BiMoS3 (P3) by r2SCAN+rVV10 → formation energy -0.70 eV/atom
Al3 Bi1 Te6 (C2) by r2SCAN+rVV10 → volume 34.3 Å³/atom
La3 Mg4 O21 Sb5(010) surface (P1) by r2SCAN → surface energy 1.32 J/m2
In1 Sb4 Sc1 Sr3 (Pnnm) by PET-MAD, harmonic, on a structure that the potential relaxed and DFT didn't → lowest optical phonon at Γ (negative if imaginary) by a learned potential 22 cm⁻¹, highest phonon at Γ without the LO shift by a learned potential 216 cm⁻¹, lowest phonon among the waves that double the cell (negative if imaginary) by a learned potential 13 cm⁻¹, most imaginary phonon (negative, or 0 if there is none) by a learned potential 0 cm⁻¹, top of the phonon spectrum by a learned potential 216 cm⁻¹, mean phonon frequency by a learned potential 110 cm⁻¹
Ge5 Te3 (R-3m) by r2SCAN+rVV10 → formation energy 0.11 eV/atom
Mg3O2 (Immm) by r2SCAN → formation energy -2.12 eV/atom
Ni2 Pt3 (P-3m1) by r2SCAN → bulk modulus 230 GPa
N27 Sc10 Ti13 (Cm) by r2SCAN → density 4.39 g/cm³, energy above competing phases 51 meV/atom, cohesive energy 6.47 eV/atom, states at Fermi level 0.08 per eV per atom
Ga3Al10O17 (C2/m), element: Ga by r2SCAN, harmonic → lowest optical phonon at Γ (negative if imaginary) by r2SCAN 56 cm⁻¹, highest phonon at Γ without the LO shift by r2SCAN 982 cm⁻¹, lowest phonon among the waves that double the cell (negative if imaginary) by r2SCAN -35 cm⁻¹, most imaginary phonon (negative, or 0 if there is none) by r2SCAN -35 cm⁻¹, top of the phonon spectrum by r2SCAN 996 cm⁻¹
YCuCdAs2 (P3m1) by r2SCAN+U → shear modulus 30 GPa, Young's modulus 76 GPa
B3 F1 Li2 N2 O2 (Cmc21) by HSE06 → calculated band gap 7.78 eV
ScNbN2 (P63/mmc) by r2SCAN → magnetic moment 0.00 μB/atom
Mo2 N5 Y1 (Cmce) by r2SCAN → magnetic moment 0.00 μB/atom
Ge13 Sc21 Si1 (Cmme), non-spin-polarized by r2SCAN → density 4.55 g/cm³, cohesive energy 4.89 eV/atom, states at Fermi level 0.498 per eV per atom
Mg3 S5 Sr2 (I4/mmm) by r2SCAN → density 2.85 g/cm³, energy above competing phases 267 meV/atom, cohesive energy 4.07 eV/atom
Fe3 Ga2 Ge1 Hf3 (P-62m) by r2SCAN → shear modulus 79 GPa, Young's modulus 198 GPa
Ca3Hf2Ge (Pc) by r2SCAN → magnetic moment 0.01 μB/atom
Cs2 F3 Mo3 Na1 O9 (R3) by HSE06 → calculated least direct gap 4.31 eV
ordered CuSe0.2S0.8 (C2/m) by r2SCAN+rVV10 → formation energy -0.27 eV/atom
SrW2Ni (I4/mmm) by r2SCAN → magnetic moment 0.00 μB/atom
B1 Mo3 N5 (P63/mmc) by r2SCAN → formation energy -0.33 eV/atom
Se7 Sn3 (C2/m) by r2SCAN+rVV10 → formation energy -0.37 eV/atom
Sr1 Te4 Y2 (C2/m) by r2SCAN+rVV10 → bulk modulus 29 GPa
Nb1 Ni4 Ti5(130) surface (P4/m), non-spin-polarized by r2SCAN → surface energy 2.02 J/m2